Simulation summary

r²SCAN predicts that Sr2Ag (Pnma, orthorhombic) has an a-axis length of 9.058 Å, a unit-cell edge length b of 4.409 Å, a length of lattice vector c of 11.54 Å, a density ρ of 4.079 g/cc, an average nearest-neighbour interatomic distance of 3.322 Å and a minimum nearest-neighbour distance of 3.305 Å.
HSE06 predicts that an indium atom occupying a scandium lattice site in Sc6TeO12 (R-3, rhombohedral) (substituted fraction x = 1/12) has an a-axis length of 9.268 Å, a length of lattice vector c of 8.747 Å, an avg. dopant–NN distance (6 neighbors) of 2.177 Å and a relative change in mean atomic volume of 0.751 %.
HSE06 gives a hydrogen atom occupying an oxygen lattice site (site 2 of 4) in Ba2Sc2O5 (C2/c, monoclinic) (substituted fraction x = 1/20) an a-axis length of 8.923 Å, a unit-cell edge length b of 8.663 Å, a length of lattice vector c of 8.178 Å, an avg. dopant–NN distance (2 neighbors) of 2.159 Å and a relative change in mean atomic volume of -0.744 %.
HSE06 predicts that RbLi2F3 (I4/mmm) has an a-axis length of 3.875 Å, a length of lattice vector c of 9.896 Å, a density ρ of 3.494 g/cc, an average nearest-neighbour interatomic distance of 2.080 Å and a minimum nearest-neighbour distance of 1.899 Å.
r²SCAN gives a zinc atom occupying a gallium lattice site in L12 Fe3Ga (substituted fraction x = 1/8) an a-axis length of 3.641 Å, an avg. dopant–NN distance (12 neighbors) of 2.570 Å and a relative change in mean atomic volume of 0.033 %.
r²SCAN predicts that a silicon atom occupying a tin lattice site in Zn2Sn2AsSb3 (C2, monoclinic) (substituted fraction x = 1/8) has an a-axis length of 13.76 Å, a unit-cell edge length b of 6.183 Å, a length of lattice vector c of 6.172 Å, an avg. dopant–NN distance (4 neighbors) of 2.574 Å and a relative change in mean atomic volume of -1.750 %.
r²SCAN predicts that a gold atom occupying an iron lattice site in LiLa2FeO6 (R-3, rhombohedral) (substituted fraction x = 1/4) (remark: not the ground state) has an a-axis length of 5.498 Å, a length of lattice vector c of 13.17 Å, an avg. dopant–NN distance (6 neighbors) of 1.977 Å and a relative change in mean atomic volume of 2.538 %.
r²SCAN predicts that Ag substituting for Mg in MgRh2In (Fm-3m) (12.5% Ag) has an a-axis length of 6.303 Å, an avg. dopant–NN distance (8 neighbors) of 2.751 Å and a relative change in mean atomic volume of 0.287 %.
r²SCAN predicts that a gold atom occupying a palladium lattice site in PtPd3Ga4 (R3, rhombohedral) (substituted fraction x = 1/12) has an a-axis length of 6.973 Å, a length of lattice vector c of 8.481 Å, an avg. dopant–NN distance (13 neighbors) of 2.847 Å and a relative change in mean atomic volume of 0.758 %.
r2SCAN+D3(BJ) gives an arsenic atom occupying a selenium lattice site (next to 1 Ti and 2 Zr) in ZrTiSe4 (P2/m, monoclinic) (substituted fraction x = 1/16) an a-axis length of 6.001 Å, a unit-cell edge length b of 3.666 Å, a length of lattice vector c of 6.358 Å, an avg. dopant–NN distance (3 neighbors) of 2.603 Å and a relative change in mean atomic volume of -1.545 %.
r²SCAN gives Ga5InSb4As2 (P1) an a-axis length of 4.279 Å, a unit-cell edge length b of 8.561 Å, a length of lattice vector c of 9.558 Å, a density ρ of 5.499 g/cc, an average nearest-neighbour interatomic distance of 2.561 Å and an average bond length from In to its 4 closest atoms of 2.738 Å.
GGA-PBEsol predicts that a strontium atom occupying a sodium lattice site (site 1 of 2) in KNa2SbCl6 (R3, rhombohedral) (substituted fraction x = 1/8) has an a-axis length of 7.217 Å, a length of lattice vector c of 19.08 Å, an avg. dopant–NN distance (6 neighbors) of 2.851 Å and a relative change in mean atomic volume of 2.003 %.
r²SCAN gives Au5Cu3 (Cmmm, orthorhombic) (remark: doubtful: the k-mesh, or the interpolation on it, may be too coarse) an a-axis length of 7.670 Å, a unit-cell edge length b of 8.073 Å and a length of lattice vector c of 3.976 Å.
r²SCAN gives an yttrium atom occupying a zirconium lattice site (15-fold site) in Zr3Pd2Zn7 (C2/m, monoclinic) (substituted fraction x = 1/9) an a-axis length of 8.980 Å, a unit-cell edge length b of 5.183 Å, a length of lattice vector c of 8.940 Å, an avg. dopant–NN distance (15 neighbors) of 3.166 Å and a relative change in mean atomic volume of 1.254 %.
GGA-PBEsol gives In3Te (Pnma, orthorhombic) an a-axis length of 8.294 Å, a unit-cell edge length b of 8.299 Å, a length of lattice vector c of 6.454 Å, a density ρ of 7.058 g/cc, an average nearest-neighbour interatomic distance of 3.029 Å and a minimum nearest-neighbour distance of 3.019 Å.
HSE06 gives Mg2Pb4S5Se (Pmm2, orthorhombic) an a-axis length of 3.995 Å, a unit-cell edge length b of 5.869 Å and a length of lattice vector c of 12.39 Å.